Simulation summary

Crystal; Symmetry; Method; Mean separation ⟨d⟩ between tungsten and its 6 closest neighbors [Å]
TiW2SnS8; C2/m; r²SCAN; 2.414